## SnTiS2Se2 (#10), in the SnHfS2Se2 lattice
PBE+D3(BJ) results
remark: without LO-TO splitting
highest phonon wavenumber at q = 0 (without LO–TO splitting): 314 cm⁻¹

## SrPd2As2 (#139), at 4 GPa
DFT-r2SCAN results
remark: without LO-TO splitting
highest phonon wavenumber at q = 0 (without LO–TO splitting): 229 cm⁻¹

## CaMgZr2P4 (#123)
DFT-PBE results
remark: without LO-TO splitting
highest phonon wavenumber at q = 0 (without LO–TO splitting): 386 cm⁻¹

## δ′-NbN (P63/mmc)
DFT (LDA) results
remark: without LO-TO splitting
highest phonon wavenumber at q = 0 (without LO–TO splitting): 678 cm⁻¹

## Y2CoAl8 (#123)
DFT-PBE results
remark: without LO-TO splitting
highest phonon wavenumber at q = 0 (without LO–TO splitting): 381 cm⁻¹

## ordered Ge0.9Si0.1 (#160)
Tersoff (force field) results
remark: without LO-TO splitting
highest phonon wavenumber at q = 0 (without LO–TO splitting): 424 cm⁻¹

## ordered Ga0.75Al0.25As (#156), ε_[0001] = +1.2%, uniaxial
SevenNet-0+D3(BJ) (machine-learned potential) results
remark: without LO-TO splitting
highest phonon wavenumber at q = 0 (without LO–TO splitting): 308 cm⁻¹

## MgAg (#221), in the YAg lattice
DFT-PBEsol results
remark: without LO-TO splitting
highest phonon wavenumber at q = 0 (without LO–TO splitting): 106 cm⁻¹

## ordered In0.75Ga0.25P0.25Sb0.75 (#25), +2.25% biaxial (001) strain at constant perpendicular cell length
MACE-MPA-0 (machine-learned potential) results
remark: without LO-TO splitting
highest phonon wavenumber at q = 0 (without LO–TO splitting): 259 cm⁻¹

## ordered SnGe1.5Si0.5N4 (#8), +1.5% biaxial (001) strain at constant perpendicular cell length
PET-OMAD-S (machine-learned potential) results
remark: without LO-TO splitting
highest phonon wavenumber at q = 0 (without LO–TO splitting): 828 cm⁻¹

## SrGaGeH (#156), ε_biax = +2% in the (10-10) plane
DFT-PBE results
remark: without LO-TO splitting
highest phonon wavenumber at q = 0 (without LO–TO splitting): 1064 cm⁻¹

## K5Sr2Sb3 (#139)
MACE-MPA-0 (machine-learned potential) results
remark: without LO-TO splitting
highest phonon wavenumber at q = 0 (without LO–TO splitting): 130 cm⁻¹